{"compound": "monoclinic ZrO2(010) between TiN(001) electrodes with 5.5 more O per nm²", "system": "Zr atom (bonded to 6 O at 2.03 to 2.31 Å and 1 F at 2.14 Å; bonded to the added F; 3.3 Å into the monoclinic ZrO2(010) from the electrode's outer plane) at F on O's site (2.0 Å into the monoclinic ZrO2(010) from the electrode's outer plane) in a stack", "method": "PBEsol ΔSCF on r²SCAN geometries", "remark": "atoms' shifts narrowly missed their lab check; one small model of the interface; a final state screened by an electron from the metal, up to 1 eV under the poorly screened one; the oxide's binding energies are probably too high", "Zr 3d binding-energy shift from gaseous ZrF₄ (Fermi-level reference for the solid, vacuum-level reference for the gas) [eV]": -8.81}